Simulation summary

According to HSE06, the (100) surface of LaRuGe (space group P4/nmm) (17.2 Å film) (remark: doubtful: it includes the strain energy of another functional's geometry) has a surface formation energy of 1.23 J/m2.

According to r2SCAN, Sc substituting for Bi in tetradymite-type Bi2Te2Se (space group R-3m) (1 in 14) (remark: doubtful: it includes the strain energy of another functional's geometry) has a ΔE<sub>sub</sub> of -3.20 eV.

At the N12 level, the (11-20) surface plane of SrMgAg<sub>2</sub>In<sub>2</sub> (space group P-3m1, trigonal) (film 9.4 angstroms in thickness) (remark: doubtful: it includes the strain energy of another functional's geometry) shows a surface formation energy of 0.74 J/m2.

According to PBEsol, NiCuAl<sub>2</sub> (space group P4/mmm, tetragonal) has a theoretical E<sub>gap</sub> of 0.00 eV.

At the r2SCAN level, Ba<sub>4</sub>Ni (space group Fdd2, orthorhombic) shows a DOS within ~0.4 eV of E<sub>F</sub> of 0.938 states/eV per atom.

At the r2SCAN level, the (11-20) surface plane of Ti<sub>3</sub>TaGa<sub>2</sub>C<sub>2</sub> (space group P3m1, trigonal) (film 4.6 angstroms in thickness) shows an average nearest-neighbor distance ⟨d<sub>NN</sub>⟩ of 2.207 angstrom, a film thickness t from the outermost nuclear positions of 3.055 angstrom and a closest atom–atom distance of 2.010 angstrom.

At the vdW-DF3-opt2 level, the (10-10) surface of NaIrS2 (space group P-3m1) (12.6 Å film) shows a surface formation energy of 1.01 J/m2.

According to r2SCAN, As on the S site in NaLiH<sub>2</sub>S<sub>2</sub> (space group C2, monoclinic) (1 out of 8) (remark: doubtful: the result may have an error that comes from the set-up or the analysis) has a largest local spin magnetic moment μ<sub>spin</sub> of 0.101 μ_B.